With r2SCAN+U, we obtain for Ag₃In₂V₃O₁₂ (space group Ia-3d) a V/N of 13 Å^3/atom.
Calculations on θ-copper dialuminide with r2SCAN+rVV10 yield a formation energy from the elements of -0.2 eV per atom. When CuAl2 (I4/mcm) is measured, the formation enthalpy is -9.75 kcal/mol (298 K).
Calculations on KInSb₃P (space group Pnma) with r²SCAN yield a mass density of 4.70 g/cm3, a ΔE vs. competing phases of 11 meV per atom and an atomization energy per atom of 2.71 eV per atom.
Calculations on GaAl3N4 (space group Cm) with r²SCAN yield a modulus of elasticity in shear of 127 GPa and a modulus of elasticity in tension of 317 GPa.
With r²SCAN, we obtain for Cs2LiTaO4 (space group Pca21) (gap: HSE06, wavelength: 470, thickness: 500) a calculated Kane parameter Ep for the transition across the lowest direct bandgap of 0.01 eV.
With r2SCAN+rVV10, we obtain for NaLi₇Mg₄Cd₄Bi₈ (space group I-4m2) a V/N of 26 Å^3/atom.
Calculations on mercuric telluride (space group Pa-3) with r2SCAN+rVV10 yield a formation energy from the elements of -0.1 eV per atom. In experiments on HgTe (cubic, F-43m), the formation enthalpy is -32.2 kJ/mol (298 K).
Calculations on β-chromium oxide hydroxide (space group Pmn2₁) with r2SCAN+U yield a largest local moment of 2.41 μB, a μ_0M_s of 0.00 T and an energy of the lowest non-ferromagnetic order relative to the ferromagnetic state of -2.8 meV per magnetic atom.
With r2SCAN+rVV10, we obtain for CsSrAsSe₄ (101) (space group P2₁2₁2₁) a γ_surf of 0.3 J m-2.
Calculations on TiTaNbO₄N₂ (space group P-1) with r²SCAN yield a V/N of 10 Å^3/atom.
With r²SCAN, we obtain for BeAl4S7 (space group C2/m) a calculated electronic band gap of 1.0 eV.
Calculations on Ca₄TlPb₃ (space group I4/mmm) with r²SCAN yield a bulk elastic modulus of 37 GPa.